Computed values

With GGA-PBEsol, we obtain for SrScO [#63] (remark: the magnetic order is undecided) a largest atomic moment of 0.19 μB, a magnetisation of 0.04 T and a size of the spin polarisation at Fermi level of 1 %.

With r²SCAN+rVV10, we obtain for Co2IrBi [#147] (remark: the magnetic order is undecided) a largest atomic moment of 1.96 μB, a magnetisation of 0.66 T, a size of the spin polarisation at Fermi level of 37 % and a lead of parallel spins over the best other order of 0.0 meV per magnetic atom.

Calculations on In5W8O20 [#14] with r²SCAN (remark: the magnetic order is undecided) yield a largest atomic moment of 0.09 μB, a magnetisation of 0.02 T and a size of the spin polarisation at Fermi level of 26 %.

With r²SCAN+rVV10, we obtain for ZrV2S5 [P4/mmm] a largest atomic moment of 1.52 μB, a magnetisation of 0.00 T, a size of the spin polarisation at Fermi level of 0.00 % and a lead of parallel spins over the best other order of -118 meV per magnetic atom.